First-principles data

crystal  system  functional  remark  piezoelectric constant d33,f of a clamped film (along c) [pm/V]
polar orthorhombic (Pca21) ZrO2 with Y on 6.25% of the cation sites and V on 6.25% of the cation sites  unstressed, one Zr28Y2V2O64 special quasi-random structure, single-domain, long axis labelled 1, positive 3 along the polarization relative to the fluorite parent phase  DFT-LDA  not checked against measurements; functionals disagree widely  -5.31
polar orthorhombic (Pca21) Hf0.5Zr0.5O2 with La on 12.5% of the cation sites and Mo on 6.25% of the cation sites  unstressed, one Hf13Zr13La4Mo2O64 special quasi-random structure, single-domain, long axis labelled 1, positive 3 along the polarization relative to the fluorite parent phase  DFT (PBEsol)  not checked against measurements  -5.51
polar orthorhombic (Pca21) ZrO2 with La on 12.5% of the cation sites and Mo on 6.25% of the cation sites  unstressed, one Zr26La4Mo2O64 special quasi-random structure, single-domain, long axis labelled 1, positive 3 along the polarization relative to the fluorite parent phase  DFT (PBEsol)  not checked against measurements  -6.17
polar orthorhombic (Pca21) Hf0.5Zr0.5O2 with Gd on 6.25% of the cation sites, Ti on 3.12% of the cation sites and compensating vacancies on 1.56% of the O sites  stress-free, one quasi-random Zr15Hf14Gd2TiO63 cell, single domain, axis 1 the long one and 3 along the polarization as counted from fluorite  r²SCAN+rVV10  not checked against measurements; functionals disagree widely  -3.19